Simulation summary

[r²SCAN] cubic Mo2TaZr [Fm-3m], with the lattice vectors of ZrTaNb2: average distance from each atom to its closest neighbor = 2.913 Å, ⟨d⟩ from the Mo site to its 8 NNs = 2.913 Å
[r²SCAN] Nb2IrCu [P4/mmm]: intrinsic resistivity at 300 K = 33 uOhm cm